Compound	Symmetry	System	Functional	Surface energy [J/m²]
WC-type ZrSe(0001) surface	-	a half-occupied layer of Se termination above Zr	r2SCAN meta-GGA	1.58
La$_3$Au$_3$Bi$_4$ intermetallic	I-43d, cubic	(110) facet, a half-occupied layer of Bi termination above LaAu	r²SCAN+rVV10	1.09
ScPtGe	Pnma	(101) surface, ending in Sc2PtGe over Pt	r2SCAN meta-GGA	1.35
erbium palladium phosphide (ErPdP)	Pnma, orthorhombic	(100) facet, Er termination above Pd	r2SCAN meta-GGA	1.69
magnesium cyanamide (MgCN$_2$)	P6$_3$/mmc, hexagonal	(10-12) facet, N termination above C	r2SCAN meta-GGA	0.95
bismuth scandium oxide (Bi$_3$ScO$_6$)	R-3, rhombohedral	(11-20) facet, Bi termination above O	r2SCAN meta-GGA	0.30
silver gold sulfide (Ag$_3$AuS$_2$)	R32, rhombohedral	(10-11) facet, Ag termination above S	r2SCAN meta-GGA	0.36
rubidium yttrium sulfide (RbYS$_2$)	R-3m, rhombohedral	(10-11) facet, a half-occupied layer of Rb termination above S	r²SCAN+rVV10	0.69
Ba$_6$Si$_2$O(10-1) surface	P2$_1$/c, monoclinic	Ba termination above Ba and Ba	r2SCAN meta-GGA	0.40
MgCu$_2$ intermetallic	Fd-3m, cubic	(100) facet, a half-occupied layer of Cu termination above Mg	r2SCAN meta-GGA	1.45
Mg$_2$AgSn intermetallic	P4/mmm, tetragonal	(001) facet, a half-occupied layer of Sn termination above Mg	r2SCAN meta-GGA	0.54
NiNb4S8	P63/mmc	(10-10) surface, ending in 2 Nb over 4 S	r2SCAN meta-GGA	1.21
γ-cobalt metavanadate(100) surface	P-1, triclinic	2 O termination above O, 2 V and 2 O	r²SCAN+U	0.68
C$_{28}$H$_{22}$CuN$_8$O$_6$(101) surface	P-1, triclinic	H (out of CuH$_6$O$_2$) termination above H (out of H$_2$O), CH (out of C$_2$H$_3$), CN (out of C$_2$N), N, C$_2$H (out of C$_3$H$_2$), a half-occupied layer of C, CH, a half-occupied layer of C, N, CH (out of C$_3$H$_2$), C$_2$N, C (out of C$_2$N), CH$_2$ (out of C$_2$H$_3$), C, CO, HO (out of H$_2$O), CuH$_5$O$_2$ (out of CuH$_6$O$_2$) and H$_2$O	r²SCAN+rVV10	0.25
Cu$_2$ZnGeSe$_2$S$_2$(100) surface	Fmm2, orthorhombic	a half-occupied layer of Cu$_2$S$_2$ termination above ZnGeSe$_2$	r2SCAN meta-GGA	0.63
gold tin phosphide (Au$_3$SnP$_7$)	P2$_1$/m, monoclinic	(001) facet, 3 Au termination above 3 P	r2SCAN meta-GGA	0.51
barium lanthanum sulfide (Ba$_9$La$_2$S$_{12}$)	C2/m, monoclinic	(110) facet, S termination above Ba, S, Ba, S and Ba	r²SCAN+rVV10	0.70
hexavanadium tridecaoxide (V$_6$O$_{13}$)	C2/m, monoclinic	(001) facet, 2 O termination above O	r2SCAN meta-GGA	0.40
alpha-sodium ferrite(10-17) surface	R-3m, rhombohedral	a half-occupied layer of Na termination above O	r²SCAN+U	0.95
Ge$_4$Se$_3$S(010) surface	Pmn2$_1$, orthorhombic	Ge$_2$Se$_2$ termination above Ge$_2$SeS	r2SCAN meta-GGA	0.17
iron aluminum fluoride (FeAlF$_6$)	R-3, rhombohedral	(10-14) facet, F termination above F and FeAlF$_2$	r²SCAN+U	0.96
ScGe$_2$TaO$_8$(100) surface	I-4m2, tetragonal	O termination above O and ScGe$_2$TaO$_4$	r2SCAN meta-GGA	0.92
orthorhombic tantalum(V) nitride(110) surface	-	2 N termination above N	r2SCAN meta-GGA	1.26
lithium ytterbium oxide (LiYbO$_2$)	I4$_1$/amd, tetragonal	(103) facet, Li termination above O and O	r2SCAN meta-GGA	1.04